DFT results

- Pt2Ag [#139]: vdW-DF-cx E_f 0.03 eV per atom
- C6H12S2 [#2]: PET-MAD-S 1.6 (machine-learned potential) (remark: doubtful: it includes the strain energy of another functional's geometry) E_f -0.12 eV per atom
- W3TaSi8 [Cmmm]: DFT (LDA) (remark: doubtful: it includes the strain energy of another functional's geometry) E_f -0.45 eV per atom
- H4Pb2CuO4Br2 [#99]: DFT-PBEsol E_f -1.05 eV per atom
- InGa2BAs4 [R3m]: DFT-r2SCAN E_f -0.14 eV per atom
- MoReS2Te2 [#187]: rev-vdW-DF2 E_f -0.28 eV per atom
- Ta7Co [#139]: DFT-HSE06 (remark: doubtful: it includes the strain energy of another functional's geometry) E_f -0.03 eV per atom
- Mg2HgCdSe4 [#143]: DFT-HSE06 E_f -0.97 eV per atom
- Mg2SnS4 [#164]: MACE-MPA-0 (machine-learned potential) E_f -0.96 eV per atom
- Sc3TaSn2 [#164]: PET-OMAD-S (machine-learned potential) E_f -0.48 eV per atom
- LiAgIn2Se4 [#40]: DFT-r2SCAN E_f -0.74 eV per atom
- C20H13Br2N [#2]: PET-OMat-S+D3(BJ) (machine-learned potential) E_f 0.00 eV per atom
- Cs2CaSnO4 [#1]: MS-B86bl (remark: doubtful: it includes the strain energy of another functional's geometry) E_f -1.64 eV per atom
- HfZrGeSe6 [#156]: PET-OMat-S (machine-learned potential) E_f -0.62 eV per atom
- Cd2Hg2S3Se [Pm]: rSCAN (remark: doubtful: it includes the strain energy of another functional's geometry) E_f -0.50 eV per atom
- Sc3IrRhGa [#139]: DFT-r2SCAN E_f -0.98 eV per atom
- Ga2SeS [#187]: rev-vdW-DF2 E_f -0.64 eV per atom
- MoNb2WSe8 [Pmm2]: r2SCAN+D3(BJ)-ATM E_f -0.83 eV per atom
- LaRuC2 [#76]: DFT-r2SCAN E_f -0.31 eV per atom
- NiAgAs [#216]: DFT-PBEsol E_f 0.06 eV per atom
- AuIn3As2S2 [#115]: PET-MAD-S 1.6 (machine-learned potential) E_f -0.37 eV per atom
- Re2SSeTe2 [R3m]: GAM (remark: doubtful: it includes the strain energy of another functional's geometry) E_f 0.33 eV per atom
- LiZrIrSn [#215]: SCAN (remark: doubtful: it includes the strain energy of another functional's geometry) E_f -0.58 eV per atom
- Cd4SSeTe2 [Cmmm]: DFT-PBEsol E_f -0.32 eV per atom